[r2SCAN+D3(BJ)-ATM] La2Si2O7 [P43212]: mean electronic relative permittivity = 3.347, long-wavelength refractive index (mean over directions) = 1.829, birefringence (extraordinary less ordinary index) = -0.041; vs measured: La2Si2O7 (phase not stated): refractive index = 1.752 (at 589 nm, least principal value)
[r2SCAN+D4] monoclinic Rb2CaZn2Se2S2 [Cm]: mean electronic relative permittivity = 4.336, long-wavelength refractive index (mean over directions) = 2.082
[r2SCAN+D3(BJ)-ATM] orthorhombic SrInGaO4 [Imma]: mean electronic relative permittivity = 3.832, long-wavelength refractive index (mean over directions) = 1.958
[GGA-PBEsol] rhombohedral magnesium orthogermanate [R-3]: mean electronic relative permittivity = 2.840, long-wavelength refractive index (mean over directions) = 1.685, birefringence (extraordinary less ordinary index) = 0.020; vs measured: Mg2GeO4 (spinel, Fd-3m): refractive index = 1.768 (at 589 nm)
[SG4] orthorhombic InAl2NP2 [Imm2] (remark: doubtful): mean electronic relative permittivity = 8.953, long-wavelength refractive index (mean over directions) = 2.992
[r²SCAN] triclinic Li6P2Te3Se5 [P1]: mean electronic relative permittivity = 5.192, long-wavelength refractive index (mean over directions) = 2.279
[r2SCAN+D3(BJ)] monoclinic Ti4N4SO [Cm]: mean electronic relative permittivity = 6.380, long-wavelength refractive index (mean over directions) = 2.526
[GGA-PBEsol] orthorhombic CaMgN12 [F222]: mean electronic relative permittivity = 3.284, long-wavelength refractive index (mean over directions) = 1.812
[GGA-PBEsol] rhombohedral BaBiSbB2O7 [R3]: mean electronic relative permittivity = 4.404, long-wavelength refractive index (mean over directions) = 2.099, birefringence (extraordinary less ordinary index) = -0.299
[AK13] AgAl5Se8 [P-42m]: mean electronic relative permittivity = 4.886, long-wavelength refractive index (mean over directions) = 2.211, birefringence (extraordinary less ordinary index) = -0.004
[GGA-PBEsol] orthorhombic Cs2NaLiTeSe [I212121]: mean electronic relative permittivity = 4.495, long-wavelength refractive index (mean over directions) = 2.120
[HLE16] monoclinic Na2HOBr [P21/m]: mean electronic relative permittivity = 2.120, long-wavelength refractive index (mean over directions) = 1.456
[GGA-PBEsol] orthorhombic ordered Sn0.125Si0.875C [Pmm2] (remark: doubtful): mean electronic relative permittivity = 7.452, long-wavelength refractive index (mean over directions) = 2.730
[GGA-PBEsol] rhombohedral Mg2AlGa3O8 [R-3m]: mean electronic relative permittivity = 3.532, long-wavelength refractive index (mean over directions) = 1.879, birefringence (extraordinary less ordinary index) = -0.027
[SG4] cubic Sr4Po3S [Pm-3m]: mean electronic relative permittivity = 6.688, long-wavelength refractive index (mean over directions) = 2.586, birefringence (extraordinary less ordinary index) = 0.000
[GGA-PBEsol] monoclinic MgGaAlSe2S2 [C2]: mean electronic relative permittivity = 5.688, long-wavelength refractive index (mean over directions) = 2.385